Computed values

Crystal	Symmetry	Theory	Remark	Result
FrTiPo2	C2/c	r2SCAN+rVV10	-	mean Bader charge (Fr) 0.77 e; mean Bader charge (Ti) 1.29 e; mean Bader charge (Po) -1.03 e
La4CoAu	C2/c	r²SCAN	elastically unstable	elastic constant (C11) 63.1 GPa; elastic constant (C12) 28.1 GPa; elastic constant (C13) 38.9 GPa; elastic constant (C22) 61.4 GPa; elastic constant (C23) 30.0 GPa; elastic constant (C33) 63.0 GPa
Na5Mo2F13	C2/m	r2SCAN+U	-	nearest neighbours (Mo–F) 2.00 Å; nearest neighbours (Na–F) 2.28 Å
Li2(O2)Br2	C2/m	r2SCAN+rVV10	-	field gradient Vzz (Li) 0.043 ×10²¹ V/m²; field gradient's asymmetry (Li) 0.17; quadrupole coupling size (Li) 0.042 MHz; highest NQR line (Li) 0.021 MHz; field gradient Vzz (Br) -2.90 ×10²¹ V/m²; field gradient's asymmetry (Br) 0.20